Cs2SiS3 [C2/m], -2.25% uniaxial strain along [010], other dimensions held by SCAN+rVV10 => computed lowest direct bandgap 3.409 eV
PbB₂SnO₆ [R3̄, rhombohedral], +3% uniaxial strain along [0001], other dimensions held by r2SCAN0+SOC => computed lowest direct bandgap 6.222 eV
AuCuSb₂Se₄ [I4̄, tetragonal] by CAM-B3LYP => computed lowest direct bandgap 3.152 eV
Ga₃Al₃B₂P₈ [R3m, rhombohedral] by HLE17 => computed lowest direct bandgap 1.191 eV
In3AlPSb3 [Amm2], on the lattice of In3AlAsSb3 by HSE12s => computed lowest direct bandgap 0.350 eV
ScAlN₂ [P4̄m2, tetragonal], +2% biaxial strain in the (110) plane, other dimensions held by DD-RSH-CAM => computed lowest direct bandgap 4.809 eV
LuScNb2O8 [I-4m2], on the lattice of LuScV2O8 by M06-SX => computed lowest direct bandgap 6.278 eV
Cd₂ZnSSe₂ [Imm2, orthorhombic] by DFT-PBEsol => computed lowest direct bandgap 0.705 eV
SrMg₂N₂ [P3̄m1, trigonal], +1% biaxial strain in the (0001) plane by r2SCAN0 => computed lowest direct bandgap 3.994 eV, strain-induced change in total energy 1.958 meV/atom, ⟨σ∥⟩ (tension positive) 2.317 GPa
B4CO4 [I-4], at 10 GPa by DFT-HSE06 => computed lowest direct bandgap 7.391 eV
Y₂CS [R3m, rhombohedral] by DFT (LDA) => computed lowest direct bandgap 0.281 eV
Pb₃O₄ [Pbam, orthorhombic], +0.75% biaxial strain in the (100) plane by DFT-HSE06 => computed lowest direct bandgap 2.562 eV